PdCd2Au [No. 69]
functional: PBEsol
remark: doubtful: the cell and its end members may not have kept one structure
mixing energy relative to PdAu3 and PdCd3 in the I4/mmm structure: -113.8 meV atom⁻¹